Computed values

With ωB97X-D3(BJ), we obtain for the protonolysis reaction IrF<sub>6</sub>(g) + H<sub>2</sub>O<sub>2</sub>(g) → Ir(OOH)F<sub>5</sub>(g) + HF(g) a Ir-F distance (reacting bond in the first reactant) of 1.83 Å, a Ir-F Mayer bond order (reacting bond in the first reactant) of 0.96, a Hirshfeld charge on the Ir in the first reactant of 0.87 e, a H-O distance (reacting bond in the second reactant) of 0.97 Å and a H-O Mayer bond order (reacting bond in the second reactant) of 0.98.

Calculations on the IrF<sub>5</sub>I + HI → IrF<sub>4</sub>I<sub>2</sub> + HF protolysis transition state in the gas phase (quartet path, step 1 of 2) with ωB97X-D3(BJ) yield a Ir-F distance (bond that the reaction breaks) of 2.07 Å, a Ir-F Mayer bond order (bond that the reaction breaks) of 0.33, a H-I distance (bond that the reaction breaks) of 1.61 Å, a H-I Mayer bond order (bond that the reaction breaks) of 0.95, a Ir-I distance (bond that the reaction forms) of 3.63 Å and a Ir-I Mayer bond order (bond that the reaction forms) of 0.00.